Simulation summary

Calculations on a Ga atom (bonded to 4 O and 1 H; to 6 O without the defect; 1.90 Å from the defect) at an O vacancy with one H 2.4 Å away (charge -1; as H on metal; the missing O was bonded to 4 Ga; the metals nearest to the vacant site are Ga at 1.2 Å, Ga at 1.5 Å, Ga at 3.2 Å, Ga at 3.4 Å and Ga at 3.4 Å) in Ga2O3 in the amorphous state with LAK on r2SCAN geometries (remark: such values missed their lab check; a learned potential made the glass; metals trap two of the electrons; the sign means little, as η is near 1) yield a quadrupole coupling C_Q of ⁷¹Ga of -19.0 MHz.
With HSE06 on r2SCAN geometries, we obtain for a Ga atom (with a share of the trapped electrons; neighbours O at 1.92, 1.95 and 1.96 Å; H at 2.03 Å; nearest metal Ga at 2.38 Å; 1.36 Å from the defect) at an O vacancy holding one H (charge -1; as H on metal; the missing O was bonded to 3 Ga; nearest metals Ga at 1.4 Å, Ga at 1.9 Å, Ga at 2.0 Å, Ga at 3.2 Å and Ga at 3.5 Å) in amorphous oxide of In and Ga in the atomic ratio 1:5 (remark: such values missed their lab check; a learned potential made the glass; metals trap two of the electrons, and in HSE06 such forms are almost never as stable as charge +1) a quadrupole coupling C_Q of ⁷¹Ga of -26.3 MHz and a field-gradient asymmetry η of 0.25.
With LAK on r2SCAN geometries, we obtain for a Ga atom (bonded to 4 O at 1.81 to 1.89 Å) in amorphous oxide of Ga and Zn in the atomic ratio 2:1 (quenched structure 7, no defects) (remark: such values missed their lab check; a learned potential made the glass) a quadrupole coupling C_Q of ⁷¹Ga of 22.9 MHz.
Calculations on a Ga atom (bonded to 4 O at 1.81 to 1.92 Å) in amorphous oxide of Ga and Zn in the atomic ratio 5:1 (quenched structure 3, no defects) with LAK on r2SCAN geometries (remark: such values missed their lab check; a learned potential made the glass) yield a quadrupole coupling C_Q of ⁷¹Ga of 20.2 MHz.